Simulation summary

Q: What does DFT-r2SCAN give for AgVMoTeO8 (P-1)?
A: The magnetic moment per atom is 0.00 μB per atom.

Q: What does DFT-r2SCAN give for the Ce-Ni compound CeNi5 (P6/mmm)?
A: The magnetic moment per atom is 0.19 μB per atom.

Q: What does DFT-r2SCAN give for WPt3 (Cm)?
A: The magnetic moment per atom is 0.00 μB per atom.

Q: What does DFT-r2SCAN give for PrYSiO4Te (Pbcm) (remark: 4f moments left out)?
A: The magnetic moment per atom is 0.00 μB per atom.

Task: estimate the r²SCAN+rVV10 result for HfCl2 (P63/mmc).
Answer: magnetic moment per atom 0.00 μB per atom

Q: What does HSEsol give for KCu15Ga16Te32 (potassium copper gallium telluride) (P-4)?
A: The magnetic moment per atom is 0.00 μB per atom.

Q: What does r²SCAN+rVV10 give for Nb2Pt3S8 (niobium platinum sulfide) (Pbam)?
A: The magnetic moment per atom is 0.00 μB per atom.

Task: estimate the r²SCAN+U+rVV10 result for FePO4 (P-1).
Answer: magnetic moment per atom 0.00 μB per atom

Q: What does r²SCAN+rVV10 give for Ca15GeSe6S10 (Im-3m)?
A: The magnetic moment per atom is 0.00 μB per atom.

Q: What does DFT-r2SCAN give for Zr3Si21N32 (P-6)?
A: The magnetic moment per atom is 0.00 μB per atom.

Task: estimate the OFR2 result for the Mn-Au-Hg compound MnAuHg (I4mm).
Answer: magnetic moment per atom 1.45 μB per atom

Task: estimate the r²SCAN+rVV10 result for GdAg12Cd5InSn5Te12Se12 (C2) (remark: the magnetic order is undecided).
Answer: magnetic moment per atom 0.15 μB per atom